DFT results

1. the gas-phase reaction BiMe2(SiMe3) → BiMe2 + SiMe3: PBE0-D3(BJ) reactant Bi-Si distance to the leaving group 2.665 Å, total Wiberg-Mayer bond order to the leaving ligand 0.92, relaxed force constant of the bond that breaks 120 N/m, q$_{Bader}$(LG), reactant (LG = leaving group) 0.06 e, vertical bond dissociation energy, electronic energy only 237 kJ mol⁻¹